| Crystal | System | Method | Electronic energy of the quartet relative to the doublet [eV] |
|---|---|---|---|
| gaseous Co(OAc)3⁺ | doublet, cation of: tris(acetato)cobalt | ωB97M-V//ωB97X-D3(BJ) | 0.51 |